first intermediate in the aqueous cleavage of the W-O bond of WO2(OH)-OWO2OH (a cluster model of WO3) by Cl⁻, 3 further explicit waters, etchant at 1 mol/L, a path on which the metal first binds the new group; at this point: with the bond whole and a new group other than water on the metal
functional: ωB97M-V/SMD//B3LYP-D4
Wiberg bond index of the W–O bond to the leaving group: 0.73
IAO partial charge of the central W: 1.95 e
net atomic charge of the leaving O from IAO population analysis: -0.83 e
W–Cl Wiberg index for the newly created bond: 0.62

polar orthorhombic Hf₀.₅Zr₀.₅O₂ containing Ge on 6.25% of cation sites and uncompensated V_O on 1.56% of O sites, mechanically free, single Hf₁₅Zr₁₅Ge₂O₆₃ SQS, monodomain, long axis as 1, polarization as 3, sign of P taken from the fluorite reference
functional: r²SCAN+rVV10
remark: not checked against measurements
piezoelectric modulus d33: -2.9 pm/V
piezoelectric modulus d31: -3.2 pm/V
piezoelectric modulus d32: -2.4 pm/V
piezoelectric modulus d15: -6.4 pm/V
piezoelectric modulus d24: 10.1 pm/V
effective d33,f of a film clamped by its substrate, along c: -4.54 pm/V

sapphire (Al₂O₃), C–H defect pair (C_O–Hᵢ), global-minimum configuration found for each charge state
functional: DFT (r2SCAN)
remark: not checked against measurements
(1+/0) charge transition level above the VBM: 1.58 eV
pressure coefficient of the (+1/0) charge transition level with respect to the valence band edge: -6 meV/GPa
pressure coefficient of EC − ε(+1/0): 55 meV/GPa

bare Pt(111), Cl atom (in Cl3Hf; bonded to Hf, and to Pt of the surface) of the adsorbed product of the step HfCl4 → HfCl3* + Cl*, coverage 0.94 per nm²
functional: RPBE ΔSCF on r²SCAN+rVV10 geometries
remark: its lab check passed, but had no case like this; the program warned about the relaxation's electronic state; the product may have lower forms
BE(Cl 2p3/2) relative to the Fermi edge with single-line experimental calibration: 198.05 eV

amorphous indium gallium zinc oxide with an atomic ratio of In:Ga:Zn = 3:1:2, O atom (bonded to 1 In, 1 Ga and 1 Zn at 1.86 to 2.20 Å), defect-free, melt-quenched sample 4
functional: DFT (r2SCAN)
remark: such values missed their lab check; a learned potential made the glass
¹⁷O NMR quadrupolar coupling parameter C_Q: 5.43 MHz
asymmetry ηQ of the quadrupole coupling tensor: 0.22

β-Si3N4(0001) with 6.0 NH2 and 6.0 NH per nm², band of the C-H stretch of CH2 bonded to C and N (the higher in wavenumber of 2 such; 2 modes per cell) at the reacting site after the step N-H* + Hf(NEtMe)4 → N-Hf(NEtMe)3* + HNEtMe, 1.5 nm² cell
functional: rev-vdW-DF2
remark: not checked against measurements; the product may have lower forms
infrared band strength per cell for out-of-plane polarisation: 5.4 km/mol

calcium- and silicon-codoped wurtzite AlN, with 16.7% and 16.7% of cation sites occupied, respectively, stress-free, Al₃₂Ca₈Si₈N₄₈ SQS supercell, one configuration, monodomain
functional: r²SCAN+rVV10
remark: this method missed its lab check
piezoelectric modulus d31: -2.5 pm/V
piezoelectric modulus d15: -3.9 pm/V

monoclinic HfO₂, Au at the Hf position, μ_tot(q = -4) = 1 μB, μ_tot(q = -5) = 0 μB
functional: DD-r²SCAN
remark: it has rearranged away from the named sites; one charge is never the lowest (negative U); an unsure charge correction; the host also self-traps holes; such values missed their lab check
Eem^vert (h⁺ capture, initial q = -5): 3.49 eV
vertical photoionisation energy for hole release from charge state -4: 6.18 eV

otherwise hydrogen-terminated silicon (001)-(2×1) with one gallium atom just below the adsorption site, reaction SiHCl3(g) → SiHCl2* + Cl* (dissociative adsorption) at the two atoms of one dimer (bare Si and bare Si), periodic surface cell, 2.36 nm²
functional: HSE06-D3(BJ)//r²SCAN+rVV10
remark: r2SCAN+rVV10 missed its lab check on barriers
transition-state energy relative to the adsorbed state: 0.55 eV
transition-state energy relative to the separated reactants: 0.00 eV
reverse reaction barrier: 1.83 eV
overall reaction barrier, maximum energy rise from any state to a subsequent state: 0.55 eV

aluminum nitride AlN (P6₃mc, #186), IDB* configuration of the (101̄0) inversion domain boundary, image separation of 30 Å
functional: DFT (r2SCAN)
remark: not checked against measurements
computed bandgap narrowing: 0.088 eV
VBM shift relative to the perfect crystal: 0.076 eV
ΔEc relative to the perfect crystal (positive = higher in energy): -0.013 eV

H₂O₂* on β-Ga₂O₃(010) fluorinated with 2.9 on-top and 8.7 bridging F per nm², molecular adsorption, coverage 0.73 nm⁻²
functional: r²SCAN+rVV10
remark: the surface is metastable, as it has a lower form; a bond of the surface opens
q_ads (Bader, net): 0.08 e
change in vacuum level on adsorption: -0.14 eV

F₂/Si(100)-(2×1)-Cl (one Cl bonded to each dimer atom), coverage 0.85 per nm², reacted: split into 2 × F (on Si), 1 F-F bond opened
functional: ωB97M-V//r²SCAN+rVV10
remark: not checked against measurements; other products may be lower
reactive adsorption energy from the gas (negative if exothermic): -7.15 eV

amorphous In-Ga-O with In:Ga = 3:1, In atom (with a share of the trapped electrons; neighbours O at 2.08, 2.22, 2.26 and 2.29 Å; nearest metal In at 2.88 Å; 1.91 Å from the defect) at an O vacancy (charge 0; the missing O was bonded to 3 In and 1 Ga; nearest metals In at 1.9 Å, In at 2.2 Å, In at 2.5 Å, Ga at 3.1 Å and Ga at 3.5 Å)
functional: DFT (r2SCAN)
remark: such values missed their lab check, which had only other elements; a learned potential made the glass; it may ionize in a larger cell; includes a lasting rearrangement of the glass; the sign means little, as η is near 1
¹¹⁵In NMR quadrupolar coupling parameter C_Q: -220 MHz
asymmetry ηQ of the quadrupole coupling tensor: 0.85

gaseous MoCl(NCMe), name: (acetonitrile)chloromolybdenum
functional: PBE0-D3(BJ)//ωB97X-D3(BJ)
remark: the doublet is spin-contaminated, so the true gap may differ much; a ground state's spin is unsure
spin-state splitting E_doublet − E_sextet (electronic energies): 0.60 eV

capacitor at V = 0 (film: wurtzite Al₀.₆₇Sc₀.₃₃N (0001), both electrodes: NiSi₂ (111) with Si termination), 8 cation planes thick, ordered alloy with zigzag chains of the rarer cation, fluorite-type NiSi2 strained to fit the film, abrupt single-domain model, polarized from bottom to top, with one N moved from the film's outermost layer into the electrode at the top interface, one per 83 Å², neutral cell, planes counted from the interface that the polarization points away from
functional: r²SCAN+rVV10
remark: not checked against measurements
polar cation–anion off-centring along the film normal in cation layer 7: 0.48 Å
polar cation–anion off-centring along the film normal in cation layer 8: 0.64 Å

HCl-assisted oxidation by H₂O₂ in water of the Si-Ge bond in a SiH₂(GeH₃)-GeH₃ cluster representing SiGe, microsolvated by 3 additional waters, 1 M etchant with its components preassociated, oxidation in a single step
functional: LC-ωPBE-D3(BJ)/SMD//B3LYP-D4
remark: this method missed its lab check
complexation free energy at 25 °C (reactant complex minus separated reactants): 29.2 kJ mol⁻¹
Gibbs energy of the transition state relative to the separated reactants (Si-O forms, Ge-O forms, Si-Ge breaks, O-O breaks and H transfer, 25 °C): 162.2 kJ/mol
ΔG(separated reactants → product complex) at 25 °C: -393.2 kJ mol⁻¹

H2 adsorbed on Rh(211) precovered with 15.0 H per nm², 1.07 nm² cell
functional: rev-vdW-DF2
remark: a pose with a barely broken bond is lower; an adsorbed state may be short-lived; only a state on top of the layer, and a chemisorbed one may have been missed; it may split as it lands
adsorbate H–H bond length: 0.75 Å

pseudomorphic Nb on Pd(111)
functional: rev-vdW-DF2
remark: the same calculation in r2SCAN+rVV10 missed its lab check on wetting; the program warned about an electronic state
first-layer binding energy per atom with respect to isolated gas-phase atoms (positive if bound): 7.17 eV

clean InP (110), reaction Al (adatom) + In (top layer) → Al (top layer) + In (adatom) (an adatom's exchange into the top layer), periodic surface cell, 1.47 nm²
functional: HSE06-D3(BJ)//r²SCAN+rVV10
remark: not checked against measurements
reaction energy, E(products) − E(reactants): -0.97 eV
reaction energy for forming the product at the most favourable site found: -1.03 eV

elementary step CH₃CH(CH₃)NCHCH* + * → CH₃C(CH₃)NCHCH* + H* on NiSi₂(111) with Si termination
functional: r²SCAN+rVV10//rev-vdW-DF2
remark: not checked against measurements
ΔE of reaction with adsorbates at infinite separation: 0.69 eV

dangling-bond center P2O≡In• near the interface between Al₂O₃ and an In-terminated InP(001) substrate, 0.4 Å into the InP from interface 2, the lower cation-terminated (001) face of InP against Al2O3, total charge 0, reaction: among the atoms of In• + HF, a step that breaks In-O, In-O, Al-O and O-H and forms In-O, In-O, In-O and O-H
functional: RPBE
remark: one path at one site in one model; a more direct path may be much lower; not checked against measurements
saddle-point energy relative to the neutral dangling bond and HF at infinite separation: 0.97 eV

polar orthorhombic (Pca21) ZrO₂ with Sr on 6.25% of the cation sites and compensating vacancies on 3.12% of the O sites, zero stress, one Zr₃₀Sr₂O₆₂ special quasirandom structure (SQS)
functional: DFT (r2SCAN)
remark: not checked against measurements
a: 5.310 Å
unit-cell edge b: 5.079 Å
c-axis lattice parameter: 5.149 Å

the reaction SiBr2Cl* → SiBr2* + Cl* on Si-terminated Mo3Si(110)
functional: optB88-vdW//rev-vdW-DF2
remark: not checked against measurements
ΔE of reaction with adsorbates at infinite separation: 0.20 eV

β-MoSi₂ (P6₂22, #180), Co interstitial, chemical potentials referenced to the elemental phases
functional: r²SCAN with HSE06 band edges
remark: an unsure finite-size correction; a lower state may be missing; not checked against measurements
E_form (EF at midgap): 2.03 eV
most stable charge state with the Fermi level at midgap: -1 e

the reaction Ru(EtCp)2(g) + 5 CH3CH2OH(g) → Ru(s) + 5 CH3CHO(g) + 7 C2H4(g)
functional: ωB97M-V with measured sublimation enthalpies
remark: this method missed its lab check
enthalpy change of the reaction at 298 K: 6.16 eV

gas-phase reaction RuCp2 + Si(NH2)4 → Ru(NHSi(NH2)3)Cp + CpH, second reactant: a molecular model of an amino group; surface modeled: silicon nitride
functional: PW6B95-D3(BJ)//ωB97X-D3(BJ)
remark: not checked against measurements; the saddle lies below the separated products; another of the model's groups binds in the highest saddle, which may lie too low
enthalpic barrier at 298 K from infinitely separated reactants along the singlet reaction path: 198.7 kJ mol⁻¹

bare NiSi(010), in the setting Pnma, whose b is the shortest axis, C atom (in C2H5Ga; bonded to 3 H and C) of reacted GaEt3 (split into C2H5Ga (on Ni) and 2 × C2H5 (on Si)), coverage 0.89 per nm²
functional: PBEsol ΔSCF on r²SCAN+rVV10 geometries
remark: its lab check passed, but had no case like this; the thin slab distorts; the surface is metastable, as it has a lower form; other products may be lower
BE(C 1s) relative to the Fermi edge with single-line experimental calibration: 284.97 eV

zinc-blende AlP (F-43m), Ga on Al's site, neutral
functional: DFT-PBEsol
shortest Ga–P distance around Ga (×4): 2.36 Å
Ga–P bond-stretching force constant (4 nearest P neighbours): 5.8 eV/Å²

electron-impact ion-pair formation from gas-phase RuHF₃ giving RuHF₂⁺ and F⁻
functional: PBE0-D3(BJ)//ωB97X-D3(BJ)
remark: not checked against measurements; a ground state's spin is unsure
minimum energy thermochemically required for the reaction at 0 K: 10.35 eV

amorphous In-Ga-Zn oxide (In:Ga:Zn = 1:3:2), O atom (bonded to 2 Ga and 1 Zn; 2.85 Å from the defect) at an O vacancy holding one H (charge -1; as H on metal; the missing O was bonded to 3 Ga; nearest metals Ga at 1.6 Å, Ga at 1.8 Å, Ga at 2.1 Å, Ga at 3.4 Å and Ga at 3.6 Å)
functional: DFT (r2SCAN)
remark: such values missed their lab check; a learned potential made the glass; metals trap two of the electrons, and in HSE06 such forms are almost never as stable as charge +1
¹⁷O NMR quadrupolar coupling parameter C_Q: 4.66 MHz
asymmetry ηQ of the quadrupole coupling tensor: 0.29

aqueous-phase Si–N bond cleavage by H2O, aided by ethylenediamine, in the SiN_x model cluster Si(NH₂)₂(OH)-NHSiH₃, plus 3 explicit H2O, etchant conc. 1 M, proceeding associatively on a path other than the lowest found
functional: ωB97M-V/SMD//B3LYP-D4
remark: this method missed its lab check; ωB97M-V's Si-N barriers are far below those from measured etch rates
effective activation Gibbs energy at 25 °C (maximum rise above the lowest preceding minimum, reactants included): 65.7 kJ mol⁻¹

CH₂ on CH/Ir(111) at a precoverage of 7.8 CH/nm², cell cross-section 1.03 nm^2
functional: rev-vdW-DF2
minimum bond length from adsorbed-species carbon to surface iridium: 2.08 Å
carbon–hydrogen bond length in the adsorbate: 1.10 Å